With MS-B86bl, we obtain for Ag2Cu2Al (P3m1) a N(E) within ~0.4 eV of E_F of 0.292 states/eV per atom.
Calculations on a niobium atom occupying a tungsten lattice site in D019 WIr3 (P6_3/mmc) (1 in 6) with r2SCAN meta-GGA yield a N(E) within ~0.4 eV of E_F of 0.497 states/eV per atom.
With r2SCAN+SOC, we obtain for a cadmium atom occupying an indium lattice site (site 1 of 5) in ordered In0.875Ga0.125As0.875Sb0.125 (Cm) (1 in 14) (remark: doubtful: it includes the strain energy of another functional's geometry) a substitution energy of 0.80 eV.
Calculations on ordered ZrSe1.5Te0.5 (Cm) with r2SCAN meta-GGA (remark: doubtful: the gap is so narrow that the bands may be crossed or inverted) yield a theoretical E_gap of 0.09 eV.
Calculations on the (010) surface of In2TeMoO8 (Cmmm) (10.4 Å film) with GAM yield a theoretical E_gap of 0.00 eV.
With SevenNet-0 (machine-learned potential), we obtain for a neutral C interstitial in HfAuAg (I4mm) (27-atom cell, from the pure elements) an energy of formation of 1.95 eV.
With r2SCAN+rVV10, we obtain for Ni3GeSi (P-6m2) a N(E) within ~0.2 eV of E_F of 0.423 states/eV per atom.
Calculations on CaPdIn2 (Cmcm) with LDA (VWN) yield a N(E) within ~0.2 eV of E_F of 0.419 states/eV per atom.
Calculations on the K2MoO2S2 (001) surface (C2/c) (8.2 Å film) with DFT (PBEsol) yield a surface energy of 0.14 J m⁻².
With DFT (PBEsol), we obtain for a tin atom occupying an arsenic lattice site in ordered In0.75Al0.25P0.5As0.5 (Cmm2) (1 in 8) a substitution energy of 1.68 eV.
With r2SCAN meta-GGA, we obtain for In substituting for Mg (site 5 of 5) in Mg15Y (P-6m2) (1 in 30) a lattice parameter a of 6.491 Å, a unit cell dimension c of 10.25 Å, an average distance from the dopant site to its 12 nearest neighbors of 3.203 Å and a lattice volume change on a per-atom basis of -0.243 %.
With HSE06 hybrid DFT, we obtain for TiTa5 (P2_1/m) (remark: doubtful: it includes the strain energy of another functional's geometry) a formation energy per atom of 0.04 eV atom⁻¹.
Calculations on the LiNbO2 (11-20) surface (R3m) (5.8 Å film) with r2SCAN meta-GGA yield an ionization potential (IP) of 3.01 eV.
Calculations on Ba2IrO6 (P6_3mc) with BLYP yield a N(E) within ~0.4 eV of E_F of 0.617 states/eV per atom.
With DFT (PBEsol), we obtain for LuBiO4 (P2_1/c) a minimum optical phonon frequency ω_min at the Γ point (imaginary modes negative) of 55.23 cm^-1.
With mBEEF, we obtain for Ti2Pd3Au4 (C2/m) a N(E) within ~0.4 eV of E_F of 0.467 states/eV per atom.